## CrIrZn₇ [Imm2]
r2SCAN results
mass density: 9.225 g/cm³
mean nearest-neighbor separation: 2.660 angstrom
a-axis lattice constant: 3.794 angstrom
lattice constant b: 8.267 angstrom
unit-cell parameter c: 8.058 angstrom
avg. distance from Ir to its 12 NNs: 2.688 angstrom

## Cu₂Pd₈Pt [C2/m]
r2SCAN results
mass density: 12.28 g/cm³
mean nearest-neighbor separation: 2.668 angstrom
a-axis lattice constant: 13.88 angstrom
lattice constant b: 3.886 angstrom
unit-cell parameter c: 6.112 angstrom
∠(a, c) of the conventional cell: 105.6 degrees

## Al₂CoPd₆ [Fmmm]
r2SCAN results
mass density: 9.755 g/cm³
mean nearest-neighbor separation: 2.552 angstrom
avg. distance from Pd to its 12 NNs: 2.768 angstrom

## FeCo4Ir7 [P2/m]
r2SCAN results
mass density: 17.38 g/cm³
mean nearest-neighbor separation: 2.579 angstrom
a-axis lattice constant: 5.292 angstrom
lattice constant b: 3.738 angstrom
unit-cell parameter c: 8.330 angstrom
∠(a, c) of the conventional cell: 108.3 degrees